(010) monoclinic Sn5BiSe6 surface (space group No. 12), thickness t = 6.2 Å by vdW-DF-C09 (remark: doubtful) => work function 4.16 eV
TiSi2C3 (space group P3m1), (11-20) surface, 7.8 Å film by DFT-LDA => ionization potential 4.65 eV